Simulation summary

stillwellite-type calcium borophosphate by DFT (r2SCAN) => percent change of axes for 1 percent of volume (a) 0.34, percent change of axes for 1 percent of volume (c) 0.33
K2NiF4-type calcium orthosilicate by DFT (r2SCAN) => percent change of axes for 1 percent of volume (a) 0.36, percent change of axes for 1 percent of volume (c) 0.28
GaBa₃N₃ (space group P6₃/m, no. 176) by DFT (r2SCAN) => percent change of axes for 1 percent of volume (a) 0.45, percent change of axes for 1 percent of volume (c) 0.11
Ni₆MgSi₆ (space group P6/mmm, no. 191) by DFT (r2SCAN) => percent change of axes for 1 percent of volume (a) 0.39, percent change of axes for 1 percent of volume (c) 0.23
V5Si3 (space group I4/mcm) by DFT (r2SCAN) => percent change of axes for 1 percent of volume (a) 0.31, percent change of axes for 1 percent of volume (c) 0.37
tetragonal tungstic oxide (space group P4/nmm, no. 129) by DFT (r2SCAN) => percent change of axes for 1 percent of volume (a) 0.16, percent change of axes for 1 percent of volume (c) 0.67
CrLi₂F₆ (space group P2₁/c, no. 14) by r²SCAN+U => percent change of axes for 1 percent of volume (a) 0.33, percent change of axes for 1 percent of volume (b) 0.33, percent change of axes for 1 percent of volume (c) 0.33
ZrMn6Ge6 (space group P6/mmm) by DFT (r2SCAN) => percent change of axes for 1 percent of volume (a) 0.35, percent change of axes for 1 percent of volume (c) 0.29